With N12, we obtain for Sb4Se4BrCl3 [P3m1] a calculated smallest direct gap of 1.006 eV.